Simulation summary

With HSE06 hybrid DFT, we obtain for orthorhombic HfTaN (Pmn21) (using the HfZrN cell parameters) a near-Fermi-level density of states (DOS, window half-width ≈ 0.2 eV) of 0.305 states/eV per atom.